Computed values

HLE17 run on KAuAl2O4 (P-3m1), 2 + 2 superlattice finished: harmonic mean of the directional hole effective masses = 4.357 m_e
LDA run on GeSSe (C2/m) finished: harmonic mean of the directional hole effective masses = 1.488 m_e